DFT results

When the (100) facet of Ca3Ag2 [P4/mbm, no. 127] (4.0 Å thin film) is calculated with r2SCAN, the work function is 2.7 eV.

When BaZn2Bi2 [I4/mmm, no. 139] is calculated with HSE06, the formation enthalpy is -0.5 eV atom⁻¹.

We ran PBEsol on a film with its surfaces parallel to the (101) planes of Hf3Ru2Pd (roughly 12 Å in thickness, a {310} face of the cubic parent, outermost ruthenium substituted with iron) and found that its DOS near E_F (about ±0.2 eV) is 0.716 states/eV per atom, its spin polarisation near the Fermi level is 1.54 % and its largest atomic spin magnetic moment is 0.504 μ_B.

When Fe substituting for Sb in rhombohedral Sb [R-3m] (1 in 32) is calculated with r2SCAN+rVV10, the DOS near E_F (about ±0.4 eV) is 0.311 states/eV per atom.